P migration along the Σ5 (210)[001] symmetric tilt grain boundary in fcc Ir was studied in RPBE (remark: the same calculation in r2SCAN missed its lab check), where its segregation energy, E_seg, with respect to the most stable bulk site in Ir (negative for attraction) equals -1.96 eV.
Within r²SCAN molecular dynamics, one impact of a neutral 50 eV Ar atom on bare Cu(111) (incident at 75° from the normal, on a line that passes 1.76 Å from Cu at the top and 1.16 Å from Cu at the top, slab at 0 K, depths below the host's highest atom, negative above it) (remark: one trajectory, not a mean) is found to have a kinetic energy (KE) of the bombarding particle after 145.6 fs of 48.21 eV.
Within a mean-field microkinetic model on rev-vdW-DF2 (worse than guessing on published processes), thermal ALD of Ru on Ru(0001) from [RuCl2(CO)3]2, then AlH3(N(CH3)3) (doses: 10 Pa for 2 s then 100 Pa for 10 s, with 5 s purges) (remark: this model missed its lab check; the model has no sink for the precursor's carbon, so any that stays limits growth; some by-products' volatility is assumed; saturation is unsure, as dense layers rebuild the surface; by-products leave only because the model's crowding weakens their binding; the cycles deposit an excess of the co-reactant's metal, off the film's composition, with solid C favoured; the co-reactant alone keeps depositing its own metal) is found to have a net Ru GPC at 300 °C of 27 atoms/nm².
the reaction Al(C2H5)2(MeCp)* → Al(C2H5)2* + (MeCp)* on Al-terminated D023-ZrAl3(110) was studied in harmonic transition-state theory on rev-vdW-DF2 (remark: this method missed its lab check on barriers; a reactant or product has no intact minimum), where its log10 of the forward rate coefficient in s⁻¹ at 200 °C equals 10.0, its log10 of the forward rate coefficient in s⁻¹ at 300 °C equals 10.4, its log10 of the forward rate coefficient in s⁻¹ at 400 °C equals 10.7 and its log10 of the reactive uptake coefficient per gas-surface collision at T = 300 °C equals 0.0.
Ag_i in α-Al2O3 (charge +2, spin 1/2, about Ci symmetry, nucleus: Al with 6 O at 1.80 to 2.10 Å, 2.87 Å from the atom with the most spin, mean of 2 alike) was studied in PBEsol on HSE06 geometries, where its e²qQ/h of ²⁷Al equals -2.51 MHz and its integrated spin magnetization in the atom's Voronoi volume equals -0.002 electrons.
Within r²SCAN-D4/SMD//B3LYP-D4 with no outer waters, the aqueous conversion of [Ca(C2H3O2)(OH)(H2O)4] (distorted capped octahedral, singlet, ligand bound by 2 carboxyl O) to [Ca(C2H3O2)(OH)(H2O)5] (capped trigonal prismatic, singlet, ligand bound by 1 carboxyl O) (balanced by liquid water; ligand, in any protonation state: acetate) (remark: not checked against measurements) is found to have a standard Gibbs free energy change at 25 °C of 1.4 kJ mol⁻¹.
Within r2SCAN, an O atom (bonded to 1 Ga and 2 Zn; to 2 Ga and 2 Zn without the defect; 3.71 Å from the defect) at an O vacancy holding two H (charge +2; as one H on metal and a hydroxyl; the missing O was bonded to 2 In and 2 Zn; nearest metals In at 2.1 Å, In at 2.1 Å, Zn at 2.2 Å, Zn at 2.5 Å and Ga at 3.4 Å) in amorphous phase of InGaZnO4 (3 K/ps quench) (remark: not checked against measurements; a learned potential made the glass; without the cell's charged background, about 0.2 eV higher per unit of positive charge; with the core hole its sign may differ) is found to have an initial-state O 1s binding energy relative to the average for oxygen in the defect-free film of 0.31 eV and an O 1s binding energy shift in the initial-state approximation, relative to the same atom without the defect of 0.28 eV.
O_i–Si_Hf in orthorhombic HfO2 (Pca2_1, no. 29) (charge +2, at a 3-fold site of O, C1 symmetry, local vibrational mode: the 3rd highest of 4) was studied in r2SCAN (remark: its lab check passed, but had no case like this), where its Δω_harm (²⁸Si→³⁰Si at defect Si) equals -5.9 cm^-1 and its change in harmonic vibrational wavenumber when oxygen-18 replaces both oxygen-16 atoms of the defect equals -3.8 cm^-1.
Within r²SCAN+rVV10, the reaction Si-O + NH3 → Si-NH2 + H-O of one molecule with one Si-O bond in amorphous SiO2 of low density (at one 1.63 Å bond picked as typical, with the attacked Si bonded to 4 O, and the leaving O to 2 Si at an angle of 127° to the bond, at the transition state) (remark: the glass is a bond-switching model) is found to have an imag. freq. (rest of host fixed) of 192 cm^-1, a d(Si–O) between the attacked and leaving atoms of 2.21 angstrom, a r(Si_attacked–N_molecule) of 1.81 angstrom, a N(molecule)–H(transferred) distance of 1.47 angstrom and a distance of the transferred hydrogen atom from the leaving oxygen atom of 1.06 angstrom.
Within DD-r²SCAN, V_Ga–Te_As in zinc-blende AsGa (in its lowest form at each charge) is found to have a P_min (q = -1, EF at VBM), lowest principal value of the elastic dipole tensor Pij (P > 0 for expansion) of -5.0 eV, an intermediate principal double-force moment of the defect (elastic dipole, positive = expansive), charge -1, Fermi level at the top of the valence band of -0.3 eV and a most positive principal value of the elastic dipole tensor for charge state -1, Fermi level pinned at the VBM (positive for an expansive defect) of 1.0 eV.
a regular aluminum–oxygen bond near the interface of Al2SiO5 on GaN(0001) (1.4 Å into the amorphous Al2SiO5 from interface 1, the Ga face, (0001), of GaN against Al2SiO5, total charge 0, reaction: among the atoms of Al-O + HF, a step that breaks O-H, O-Al, O-Al, Al-F, Al-O and Al-F and forms O-H, Al-O, Al-F and Al-O) was studied in RPBE + transition-state theory with a kT/h prefactor (remark: one path at one site in one model; a more direct path may be much lower; an end point may not be fully relaxed; more than one step, with one saddle converged; not checked against measurements), where its base-10 logarithm of the zero-point-corrected forward rate in s⁻¹ at 125 °C equals 4.3 and its base-10 logarithm of the zero-point-corrected forward rate in s⁻¹ at 400 °C equals 8.1.
As on N's site next to Fe on Ga's site in wurtzite GaN (P63mc) (charge +1, spin 2, about C3v symmetry, nucleus: Ga with 3 N at 1.92 to 1.93 Å and 1 As at 2.32 Å, 3.83 Å from the atom with the most spin, mean of 3 alike) was studied in HSE06 (remark: may be spin-contaminated), where its e²qQ/h for ⁶⁹Ga equals 22.3 MHz, its EFG asymmetry parameter η equals 0.43, its integrated spin magnetization in the atom's Voronoi volume equals 0.005 electrons, its PAW-sphere s spin population of the atom equals 0.002 electrons, its site-projected net spin of p character (PAW sphere) equals 0.005 electrons and its atomic d spin population ρd (PAW sphere) equals -0.001 electrons.